DFT results

r²SCAN+rVV10 run on monoclinic AuIn5Te8 (C2, No. 5), T = 600 K finished: median mean free path of heat carriers = 15 nm, thermal-conductivity-weighted median phonon group velocity = 1.3 km s⁻¹, median lifetime of heat-carrying phonons = 8.8 ps
r2SCAN meta-GGA run on 4H-BaRuO3 (P63/mmc), at 300 K finished: median mean free path of heat carriers = 14 nm, thermal-conductivity-weighted median phonon group velocity = 2.2 km s⁻¹, median lifetime of heat-carrying phonons = 6.6 ps
r2SCAN meta-GGA run on orthorhombic calcium plumbate (Pbam, No. 55), T = 300 K finished: median mean free path of heat carriers = 32 nm, thermal-conductivity-weighted median phonon group velocity = 2.8 km s⁻¹, median lifetime of heat-carrying phonons = 10 ps
r2SCAN meta-GGA run on orthorhombic ordered Ba0.5Ca1.5Ge (Pmc2_1, No. 26), T = 300 K finished: median mean free path of heat carriers = 11 nm, thermal-conductivity-weighted median phonon group velocity = 2.0 km s⁻¹, median lifetime of heat-carrying phonons = 5.0 ps